At the r2SCAN+rVV10 level, BiAl2SbO6 (Pcc2) shows a calculated band gap of 2.48 eV.
According to DFT-r2SCAN, Hf2V3Zn (P63/mmc) has a calculated band gap of 0.00 eV.
At the DFT-PBE level, KIrSe2 (R-3m) shows a calculated band gap of 0.88 eV.
At the GW (G0W0@r2SCAN) level, Hg4BrCl (R3m) (start: r²SCAN) shows a calculated band gap of 1.84 eV.
At the DFT-r2SCAN level, ThNiAl (P-62m) shows a calculated band gap of 0.00 eV.
According to r2SCAN+rVV10, Bi2O3 (Pnma) has a calculated band gap of 3.08 eV. In the lab, Bi2O3 (phase not stated) shows a band gap of 2.8 eV (n-type).
According to DFT-HSE06, BaInO2Cl (P4mm) has a calculated band gap of 2.15 eV.
At the DFT-r2SCAN level, Mn2Sb2O7 (Fd-3m) shows a calculated band gap of 0.51 eV.
At the DFT-HSE06 level, Hg2OI (P2/m) shows a calculated band gap of 2.35 eV.
At the DFT-HSE06 level, Cs3AuBr2 (Immm) shows a calculated band gap of 3.77 eV.
At the DFT-HSE06 level, Se2Br2 (P21/c) shows a calculated band gap of 2.61 eV.
At the DFT-r2SCAN level, H2SiO2 (P6122) shows a calculated band gap of 7.70 eV.